Computed values

r2SCAN meta-GGA run on ReAl₆ (#63) finished: DOS near EF (about ±0.4 eV) = 0.232 states/eV per atom
r2SCAN meta-GGA run on rock-salt titanium nitride (#225), neutral point defect V_Ti, 32-atom cell finished: DOS near EF (about ±0.4 eV) = 0.418 states/eV per atom
DFT (PBE) run on TiAl4 (C2/m) finished: formation energy per atom = -0.19 eV atom⁻¹
DFT (PBE) run on Ge2PBr (Pmn21), sheet, 2 layers finished: ionisation energy = 5.47 eV
DFT (PBE) run on zinc tin nitride (#160), (11-20) face, 10.2 Å film finished: CBM depth below vacuum = 4.91 eV
DFT (PBE) run on SnSi₂Ge₃ (#156) (remark: doubtful: it includes the strain energy of another functional's geometry) finished: formation energy per atom = 0.09 eV atom⁻¹
DFT (PBEsol) run on CoNi3Si8 (Cmmm), Mn substituting for Ni (site 1 of 2), 1 in 6 finished: DOS near EF (about ±0.4 eV) = 0.254 states/eV per atom
PBE+D3 run on SnSiO₄ (#65), point defect Bi_Sn, 1 in 4 finished: substitution energy E_sub = 3.23 eV